SnH₃Br [Cmc2₁]; HSE06+D3; atomic volume: 20.6 Å3/atom